The (1 0 0) face of monoclinic PdCu5 (C2/m, #12) (12.7 Å thick) was studied in PBE, where its density of states within about 0.2 eV of the Fermi energy equals 0.365 states/eV per atom.
The (1 1 0) face of tetragonal LaC2 (I4/mmm, #139) (11.0 Å thick) was studied in PBEsol, where its density of states within about 0.2 eV of the Fermi energy equals 0.351 states/eV per atom.
The (1 1 0) face of cubic ZnPb (Pm-3m, #221) (15.5 Å thick) was studied in r2SCAN, where its density of states within about 0.2 eV of the Fermi energy equals 0.487 states/eV per atom.
The (1 0 0) face of tetragonal TiNbO4 (I-4m2, #119) (7.8 Å thick) was studied in PBE, where its density of states within about 0.2 eV of the Fermi energy equals 0.225 states/eV per atom and its highest spin magnetic moment among all atomic sites equals 0.002 μ_B.
The (010) surface of W5Mo (Cmmm) (6.8 Å film) was studied in PBE, where its density of states within about 0.2 eV of the Fermi energy equals 0.941 states/eV per atom.
Within PBE, the (0 0 1) face of face-centered cubic Pt (9.9 Å thick) is found to have a density of states within about 0.2 eV of the Fermi energy of 1.880 states/eV per atom.
A (11-20) film of Ta2CS (about 8 Å thick (on the ordered crystal's own axes)) was studied in r²SCAN+SOC, where its density of states within about 0.2 eV of the Fermi energy equals 0.433 states/eV per atom.
The (100) surface of PdAu (P4/nmm) (4.3 Å film) was studied in LDA, where its density of states within about 0.2 eV of the Fermi energy equals 1.084 states/eV per atom.
The (1 1 1) face of cubic Cu3Ni (Pm-3m, #221) (6.1 Å thick) was studied in r2SCAN (remark: doubtful), where its density of states within about 0.2 eV of the Fermi energy equals 0.447 states/eV per atom.
Within PBEsol, the (0 1 0) face of orthorhombic Ta2NbN3 (Amm2, #38) (4.4 Å thick) is found to have a density of states within about 0.2 eV of the Fermi energy of 0.968 states/eV per atom.
Within PBE, the (1 0 0) face of orthorhombic TiCoSi (Pnma, #62) (9.2 Å thick) is found to have a density of states within about 0.2 eV of the Fermi energy of 0.847 states/eV per atom.
The (11-20) face of AlB2-type VB2 (P6/mmm, #191) (6.0 Å thick) was studied in LDA, where its density of states within about 0.2 eV of the Fermi energy equals 0.354 states/eV per atom.